- cubic Pm(BH$_4$)$_3$ (space group No. 226): r2SCAN meta-GGA cell volume per atom 11.3 Å^3/atom